Calculated properties

1. ZrO2 [P42/nmc, tetragonal], Pt interstitial defect (Pt_i): DD-RSH-CAM (remark: a lower state may be missing; spin-orbit coupling matters here, and is left out; less sure for a partly filled d or f shell; an unsure finite-size correction; this method missed its lab check) transition level (+5/+4) above E_v 1.83 eV, transition level (+5/+4) below E_c 4.84 eV